Computed values

We ran DFT (PBE) on the (10-10) surface of NbCu (P63/mmc) (3.4 Å film) (remark: doubtful: it includes the strain energy of another functional's geometry) and found that its E_surf is 2.28 J/m2.